With DFT (r2SCAN), we obtain for BaBi2Ta2O9 in I4/mmm a strain at the best match to Ge(001) that keeps its symmetry of 1.9 %, a smallest cell that fits Ge(001) within 2% of 16 Å², a strain at the best simple match to Ge(001) that keeps its symmetry of 1.9 % and a strain at the best simple match to Ge(001) of 1.9 %. With DFT (r2SCAN), we obtain for cubic Ba₈Zr₃Sb₄O₂₄ in Pm-3m a strain at the best match to Ge(001) that keeps its symmetry of 3.3 %, a strain at the best simple match to Ge(001) that keeps its symmetry of 3.3 % and a strain at the best simple match to Ge(001) of 3.3 %. With DFT (r2SCAN), we obtain for NaCa4B3N6 in Im-3m a strain at the best match to Ge(001) that keeps its symmetry of 11.1 %, a smallest cell that fits Ge(001) within 2% of 209 Å², a strain at the best simple match to Ge(001) that keeps its symmetry of 11.1 % and a strain at the best simple match to Ge(001) of 11.1 %. Calculations on tetragonal Cu₂GaAlSe₄ (copper gallium aluminum selenide) in I-4 with DFT (r2SCAN) yield a strain at the best match to Ge(001) that keeps its symmetry of 1.3 %, a smallest cell that fits Ge(001) within 2% of 32 Å², a strain at the best simple match to Ge(001) that keeps its symmetry of 1.25 % and a strain at the best simple match to Ge(001) of 1.3 %. With DFT (r2SCAN), we obtain for tetragonal Ag₂InGaTe₄ (silver indium gallium telluride) in I-4 a strain at the best match to Ge(001) that keeps its symmetry of 11.9 %, a smallest cell that fits Ge(001) within 2% of 80 Å², a strain at the best simple match to Ge(001) that keeps its symmetry of 11.89 % and a strain at the best simple match to Ge(001) of 11.9 %.